First-principles data

compound	space group	case	theory	remark	electron work function [eV]	observed
TiIrSi2 (100) surface	Pmn2_1, #31	film thickness 7.9 Å	r²SCAN	-	4.76	-
ZrNi	-	(010) film, about 10 Å thick	PBE	-	3.60	-
PdAu	-	film, in (001) orientation,, parent-cubic {111} orientation, with a thickness of about 12 Å	revPBE	-	5.11	-
HfZr (11-20) surface	P-6m2, #187	film thickness 9.5 Å	WC	-	3.22	-
Heusler-type Mn3Si (110) surface	-	film thickness 6.0 Å	revPBE	doubtful	4.31	-
TeI	-	Se_I (2-fold site) in a sheet, 1 out of 16	PBE+D3(BJ)	-	5.32	-
Janus PtSSe	P3m1	sheet, 3 layers	PBE+D3(BJ)	doubtful	5.59	-
Nb (110) surface	Im-3m, #229	film thickness 7.0 Å	PBE	-	4.58	work function = 4.33 eV ((110) face, photoelectric)
Nb2WMo2	C2/m	(001) surface, 8.2 Å film	LDA	-	3.77	-
CuAl7 (11-20) surface	R-3m, #166	film thickness 4.3 Å	LDA	-	4.18	-
PbSiGe2 (11-20) surface	R3m, #160	film thickness 6.3 Å	PBEsol	-	4.69	-
C54-TiSi2 (010) surface	-	film thickness 4.1 Å	PBE	-	4.56	TiSi2 (Fddd): work function = 4.1 eV
Cu	-	(001) film, about 7 Å thick, with Sn for the outermost Cu	PBEsol	-	3.79	-
GaAl2	-	film, in (001) orientation,, parent-cubic {111} orientation, thickness of about 9 Å, with replacement of the outermost aluminum by tin	PBE	-	4.02	-
TiAl (100) surface	P4/nmm, #129	film thickness 8.4 Å	vdW-DF-cx	-	3.56	-
Fe2CoNi (110) surface	Pmmm, #47	film thickness 8.2 Å	RPBE	-	4.38	-